First-principles data

LDA run on rhombohedral CaMgS₂ (R3̄m, No. 166), (101̄0) surface, 4.5 Å film finished: surface energy = 1.0 J m⁻²
SevenNet-l3i5 (machine-learned potential) run on monoclinic lutetium niobate (LuNbO₄) (P2/c, No. 13), (001) surface, 5.2 Å film finished: surface energy = 0.7 J m⁻²
PBEsol run on tetragonal MnNiAl₂ (P4/mmm, No. 123), (110) surface, 7.9 Å film (remark: doubtful: it includes the strain energy of another functional's geometry) finished: surface energy = 2.0 J m⁻²
LDA run on In2GaAl2As5 (Cm), (010) surface, 8.3 Å film (remark: doubtful: it includes the strain energy of another functional's geometry) finished: surface energy = 0.7 J m⁻²
LDA run on monoclinic Te₅Se (C2, No. 5), (100) surface, 5.8 Å film (remark: doubtful: it includes the strain energy of another functional's geometry) finished: surface energy = 0.5 J m⁻²
r2SCAN run on pyrite-type platinum diantimonide, (111) surface, 3.7 Å film (remark: doubtful: it includes the strain energy of another functional's geometry) finished: surface energy = 0.6 J m⁻²
LDA run on ZnGeN2 (P21/c), (010) surface, 9.6 Å film (remark: doubtful: it includes the strain energy of another functional's geometry) finished: surface energy = 1.5 J m⁻²
MACE-MPA-0 (machine-learned potential) run on orthorhombic Ti₂SiGe (Cmmm, No. 65), (010) surface, 8.6 Å film finished: surface energy = 1.0 J m⁻²
LDA run on trigonal MgBe₂As₂ (P3̄m1, No. 164), (112̄0) surface, 11.3 Å film (remark: doubtful: it includes the strain energy of another functional's geometry) finished: surface energy = 0.9 J m⁻²
PBEsol run on rock salt lead sulfide, (001) surface, 14.8 Å film finished: surface energy = 0.3 J m⁻²
r2SCAN run on orthorhombic WGeSi (Ibam, No. 72), (100) surface, 8.0 Å film (remark: doubtful: it includes the strain energy of another functional's geometry) finished: surface energy = 2.1 J m⁻²
PBEsol run on Ru2GeSi (P21), (100) surface, 14.3 Å film finished: surface energy = 2.1 J m⁻²
PBEsol run on marcasite iron ditelluride (Pnnm, No. 58), (010) surface, 6.2 Å film finished: surface energy = 1.0 J m⁻²
PBE+D3(BJ) run on tetragonal lanthanum aluminate (LaAlO₃) (I4/mcm, No. 140), (100) surface, 8.1 Å film (remark: doubtful: it includes the strain energy of another functional's geometry) finished: surface energy = 1.6 J m⁻²
PBE run on tetragonal HfNi₄As₂ (P4₂/mnm, No. 136), (001) surface, 3.8 Å film finished: surface energy = 1.4 J m⁻²
PET-OMat-S (machine-learned potential) run on rhombohedral In₂Ga₂AlAs₅ (R3m, No. 160), (112̄0) surface, 4.1 Å film finished: surface energy = 0.4 J m⁻²
PET-OMat-S (machine-learned potential) run on cubic MnFePdSi (F4̄3m, No. 216), (110) surface, 8.2 Å film finished: surface energy = 1.5 J m⁻²
PBE run on rhombohedral In₃Al₂P₅ (R3m, No. 160), (112̄0) surface, 8.1 Å film (remark: doubtful: it includes the strain energy of another functional's geometry) finished: surface energy = 0.6 J m⁻²
MACE-MPA-0 (machine-learned potential) run on tetragonal RbKCl₂ (P4/mmm, No. 123), (110) surface, 6.3 Å film finished: surface energy = 0.1 J m⁻²
PBEsol run on trigonal lithium niobate, (112̄0) surface, 5.1 Å film (remark: doubtful: it includes the strain energy of another functional's geometry) finished: surface energy = 1.0 J m⁻²
PBE+D3(BJ) run on trigonal In₃PAs₂ (P3m1, No. 156), (112̄0) surface, 8.5 Å film (remark: doubtful: it includes the strain energy of another functional's geometry) finished: surface energy = 0.7 J m⁻²
PET-OMat-S (machine-learned potential) run on tetragonal LaRhGe₃ (I4mm, No. 107), (100) surface, 4.4 Å film finished: surface energy = 0.9 J m⁻²
PBEsol run on Ba2SrSi6 (C2/m), (010) surface, 6.0 Å film finished: surface energy = 0.7 J m⁻²
RPBE run on orthorhombic Pb₂SnSe₃ (Immm, No. 71), (100) surface, 8.5 Å film (remark: doubtful: it includes the strain energy of another functional's geometry) finished: surface energy = 0.2 J m⁻²